r2SCAN+rVV10 run on Ca2CdAs2 in Cmc21 finished: κL along a at 300 K (BTE, r2SCAN) = 2.65 W/m·K, lattice thermal conductivity along the b axis at 300 K (BTE, r2SCAN) = 1.53 W/m·K, lattice contribution to the c-axis thermal conductivity at 300 K from Boltzmann transport theory at the r2SCAN level = 1.79 W/m·K, r2SCAN BTE mean free path Λ50 at 50% thermal conductivity accumulation at 300 K = 37.4 nm, r2SCAN-BTE orientationally averaged lattice thermal conductivity at 300 K in the isotopically pure limit = 2.00 W/m·K, four-phonon contribution to the total scattering rate of heat-carrying phonons at 300 K (BTE, r2SCAN) = 5.0 %
DFT-r2SCAN run on Cu₆TaNbS₈ in P4̄m2, tetragonal finished: κL along a at 300 K (BTE, r2SCAN) = 4.04 W/m·K, lattice thermal conductivity along the b axis at 300 K (BTE, r2SCAN) = 4.04 W/m·K, lattice contribution to the c-axis thermal conductivity at 300 K from Boltzmann transport theory at the r2SCAN level = 4.14 W/m·K, r2SCAN BTE mean free path Λ50 at 50% thermal conductivity accumulation at 300 K = 52.6 nm, r2SCAN-BTE orientationally averaged lattice thermal conductivity at 300 K in the isotopically pure limit = 4.10 W/m·K, four-phonon contribution to the total scattering rate of heat-carrying phonons at 300 K (BTE, r2SCAN) = 9.3 %